First-principles data

When BiCs2Sb in P212121, #19 is calculated with HSE06 hybrid DFT, the κ_ph at 300 K along the most thermally conductive direction, from the BTE at the HSE06 level is 0.27 W m-1 K-1.

When LaO12Y7 in C2/c, #15 is calculated with HSE06 hybrid DFT, the κ_ph at 300 K along the most thermally conductive direction, from the BTE at the HSE06 level is 7.88 W m-1 K-1.

We ran HSE06 hybrid DFT on AlBGeO6Sr in P21/c, #14 and found that its κ_ph at 300 K along the most thermally conductive direction, from the BTE at the HSE06 level is 4.51 W m-1 K-1.

We ran HSE06 hybrid DFT on 2H-AlP (temperature: 300) and found that its κ_ph at 300 K along the most thermally conductive direction, from the BTE at the HSE06 level is 95.71 W m-1 K-1, its average lattice thermal conductivity without isotope scattering at 300 K from the Boltzmann transport equation using HSE06 is 93.42 W m-1 K-1, its fraction of the scattering of heat-carrying phonons arising from four-phonon (4ph) processes in an HSE06 Boltzmann transport calculation at 300 K is 8.7 %, its thermal-conductivity-weighted median phonon mean free path at 300 K from HSE06 BTE calculations is 207.4 nm, its κ_ph(300 K) along a from HSE06 Boltzmann transport calculations is 95.71 W m-1 K-1 and its phononic thermal conductivity κ_ph parallel to the crystallographic b axis at 300 K from the BTE at the HSE06 level is 95.71 W m-1 K-1. Experimentally, AlP (cubic, F-43m) has a thermal conductivity of 92 W/(m K).

When CeHf7O16 in P2, #3 (temperature: 300) is calculated with HSE06 hybrid DFT, the κ_ph at 300 K along the most thermally conductive direction, from the BTE at the HSE06 level is 8.51 W m-1 K-1, the average lattice thermal conductivity without isotope scattering at 300 K from the Boltzmann transport equation using HSE06 is 7.18 W m-1 K-1, the fraction of the scattering of heat-carrying phonons arising from four-phonon (4ph) processes in an HSE06 Boltzmann transport calculation at 300 K is 3.7 %, the thermal-conductivity-weighted median phonon mean free path at 300 K from HSE06 BTE calculations is 38.1 nm, the κ_ph(300 K) along a from HSE06 Boltzmann transport calculations is 8.49 W m-1 K-1 and the phononic thermal conductivity κ_ph parallel to the crystallographic b axis at 300 K from the BTE at the HSE06 level is 4.63 W m-1 K-1.

When Cu3In2LuO6 in C2/m, #12 (temperature: 300, grain: 50) is calculated with HSE06 hybrid DFT, the κ_ph at 300 K along the most thermally conductive direction, from the BTE at the HSE06 level is 31.50 W m-1 K-1, the average lattice thermal conductivity without isotope scattering at 300 K from the Boltzmann transport equation using HSE06 is 22.28 W m-1 K-1, the fraction of the scattering of heat-carrying phonons arising from four-phonon (4ph) processes in an HSE06 Boltzmann transport calculation at 300 K is 9.0 %, the thermal-conductivity-weighted median phonon mean free path at 300 K from HSE06 BTE calculations is 249.1 nm, the κ_ph(300 K) along a from HSE06 Boltzmann transport calculations is 17.97 W m-1 K-1 and the phononic thermal conductivity κ_ph parallel to the crystallographic b axis at 300 K from the BTE at the HSE06 level is 16.66 W m-1 K-1.

We ran HSE06 hybrid DFT on MgNiO2 in R-3m, #166 (temperature: 300) (remark: without scattering by spins) and found that its κ_ph at 300 K along the most thermally conductive direction, from the BTE at the HSE06 level is 26.06 W m-1 K-1, its average lattice thermal conductivity without isotope scattering at 300 K from the Boltzmann transport equation using HSE06 is 25.89 W m-1 K-1, its κ_ph(300 K) along a from HSE06 Boltzmann transport calculations is 26.06 W m-1 K-1, its phononic thermal conductivity κ_ph parallel to the crystallographic b axis at 300 K from the BTE at the HSE06 level is 26.06 W m-1 K-1 and its lattice thermal conductivity along the c axis at 300 K (BTE, HSE06) is 21.52 W m-1 K-1.

When ilmenite-type MgO3Sn in R-3, #148 is calculated with HSE06 hybrid DFT, the κ_ph at 300 K along the most thermally conductive direction, from the BTE at the HSE06 level is 13.26 W m-1 K-1.